Computed values

| Crystal | Symmetry | Case | Functional | Remark | Bader charge of the Pd atom in charge state 0 [e] | Bader charge of the Pd atom in charge state -1 [e] |
|---|---|---|---|---|---|---|
| carbon | Fd$\bar{3}$m | substitutional palladium dopant | r²SCAN | this charge state isn't settled | 0.49 | 0.36 |